Simulation summary

With r²SCAN+D3(BJ), we obtain for ordered SnTe1.5S0.5 in Cm, no. 8 a calculated energy band gap of 0.00 eV.
With PBE, we obtain for Ca2F2O in Cmmm, no. 65 (lattice fixed to that of Sr2OF2) a calculated energy band gap of 2.88 eV.
Calculations on Ag2AlAsPt2 in P4mm, no. 99 (biaxial ε∥ = +0.5%, (100) plane) with revPBE yield a calculated energy band gap of 0.00 eV.
Calculations on AgTa in P4/nmm, no. 129 (+3% [110]/[001] shear strain) with PBEsol yield a calculated energy band gap of 0.00 eV.